Simulation summary

α-cristobalite SiO2(101) slab bearing 4.9 single silanols (≡Si-OH) per square nanometer of surface, band of the O-H stretch of hydrogen-bonded OH bonded to Si (one mode per cell) at the reacting site before the step O-Hf(OMe)3* → O-HfH(OMe)2* + H2C=O (earlier: Hf(OMe)4 monomer binds at O-H and loses OMe as MeOH), 1.6 nm² cell by PBEsol (remark: such values missed their lab check in r2SCAN+rVV10) → ω_harm 3215 cm⁻¹